First-principles data

| Crystal | Space group | Case | Functional | Remark | Work function [eV] | expt. |
|---|---|---|---|---|---|---|
| (3-1-20)-oriented hexagonal Ru surface | P63/mmc, hexagonal | unreconstructed, terrace ending in a close pair of planes, vicinal to (10-10), second lowest-energy edge termination in PBEsol, whose least coordinated atom is Ru with 5 neighbours | r²SCAN+rVV10 on rescaled PBEsol geometries | not checked against measurements; run without spin, though a magnetic state lies lower | 4.36 | Ru (hcp, P63/mmc): work function 4.52 eV (photoelectric) |
| Mo(110) surface alloy with 25 at.% Al in the outermost layer | - | - | DFT-PBEsol | the added element's arrangement is assumed | 4.61 | - |
| (221)-oriented cubic NiSi2 surface | Fm-3m, cubic | outer planes as cut: Ni/Si2/Ni/Si2 at depths of 0.0/0.5/0.9/1.4 Å | optB88-vdW//rev-vdW-DF2 | not checked against measurements | 4.88 | NiSi2 (Fm-3m): work function 5.03 eV |
| single-crystal palladium with (100) surface orientation | - | - | RPBE | the slab's magnetism may be an artefact | 4.89 | - |